Calculated properties

formula; system; theory; remark; E_F − E_C [eV]
Zn2SnO4 (P4122) with 6.25% of the Zn sites occupied by Mo (1.5×10²¹ cm⁻³); periodically repeated neutral dopants, site with 6 O neighbors, r2SCAN lattice constants of the pristine host, no SOC; HSE06 on r2SCAN geometries; not checked against measurements; 1.390